DFT results

GeIr$_{2}$Si (Pmn2$_{1}$, no. 31) was studied in r2SCAN meta-GGA, where its interband part of Im ε(ω) at a photon energy of 3 eV equals 16 and its interband part of Im ε(ω) at a photon energy of 5 eV equals 12.
NiPaRh$_{2}$ (P4/mmm, no. 123) was studied in r2SCAN meta-GGA, where its V/N equals 15.6 Å^3/atom.
Within r2SCAN meta-GGA, Ti3Cu2 (I4/mmm) is found to have a mean ε2 over 800–2500 nm (interband only, no Drude term) of 31.
Within HSE06 hybrid DFT, O$_{12}$RbTa$_{3}$Te$_{2}$ (Pbcm, no. 57) is found to have a calculated smallest valence-to-conduction band separation at the same k-point of 4.48 eV, a calculated electronic band gap E$_{g}$ with SOC included of 4.30 eV and a calculated direct band gap with SOC of 4.47 eV.
As$_{4}$MgSi$_{2}$Zn (I$\bar{4}$, no. 82) was studied in r²SCAN shifted to the HSE06 gap, where its long-wavelength limit of the optical refractive index n$_{∞}$ equals 3.09, its ε$_{∞}$ equals 9.54, its RI at 589 nm equals 3.61, its birefringence Δn at long wavelengths equals 0.022, its birefringence at a wavelength of 589 nm equals 0.061 and its direct absorption edge (α = 1 μm⁻¹) equals 2.10 eV.
Within r2SCAN meta-GGA, Lu$_{2}$O$_{7}$Si$_{2}$ (P4$_{3}$2$_{1}$2, no. 96) is found to have an oxygen 2p occupation number per atom of 5.1 and an occupied O 2p band center relative to the valence band maximum of -2.35 eV.
Within r²SCAN shifted to the HSE06 gap, CuGdS$_{2}$ (P2$_{1}$/c, no. 14) is found to have a refractive index n$_{a}$ at 589 nm of 3.05, a n$_{b}$(589 nm) of 3.21 and a refractive index along c* at a wavelength of 589 nm of 3.24.
Within r²SCAN+rVV10 shifted to the HSE06 gap, C$_{12}$H$_{13}$ClN$_{2}$O (Pmn2$_{1}$, no. 31) is found to have a refractive index n$_{a}$ at 589 nm of 1.69, a n$_{b}$(589 nm) of 1.87 and a n$_{c}$(589 nm) of 1.73.
Within r2SCAN meta-GGA, Pd$_{3}$Y$_{7}$ (P6$_{3}$mc, no. 186) is found to have a formation energy from the elements of -0.56 eV per atom.
Cu3Se4 (C2/m) was studied in r2SCAN meta-GGA, where its color coordinate L* equals 76, its CIELAB a* (+ red, − green) equals 3, its CIELAB b* equals 19 and its C* value in CIELAB color space equals 19.
Within r²SCAN+rVV10, Te$_{3}$Y$_{4}$ (I$\bar{4}$3d, no. 220) is found to have a color coordinate L* of 75, a CIELAB a* (+ red, − green) of 1, a CIELAB b* of 7 and a C* value in CIELAB color space of 8.
Within r2SCAN meta-GGA, Gd$_{2}$O$_{5}$Ti (Pnma, no. 62) is found to have a maximum integrated spin magnetization within an atomic sphere of 6.87 Bohr magnetons and a total energy of the lowest non-AM ordering minus that of the lowest AM ordering of -0.7 meV per magnetic atom.
Within r²SCAN+U shifted to the HSE06 gap, Ni$_{3}$O$_{24}$P$_{6}$Sn$_{2}$V (R3, no. 146) is found to have a long-wavelength limit of the optical refractive index n$_{∞}$ of 1.80, an ε$_{∞}$ of 3.22, a RI at 589 nm of 1.85, a birefringence Δn at long wavelengths of 0.062, a birefringence at a wavelength of 589 nm of 0.064 and a direct absorption edge (α = 1 μm⁻¹) of 2.69 eV.
Within r2SCAN meta-GGA, NiPt5 (P-62m) is found to have a formation energy from the elements of 0.02 eV per atom.
Ca$_{3}$O$_{7}$Zr$_{2}$ (Cmcm, no. 63) was studied in r2SCAN meta-GGA, where its effective mass of holes in the c direction equals 2.1 m_e, its b-axis hole effective mass equals 2.8 m_e and its effective hole mass parallel to a equals 5.5 m_e.
Nb6CoGa2 (P-62m) was studied in r2SCAN meta-GGA, where its bulk modulus B equals 186 GPa.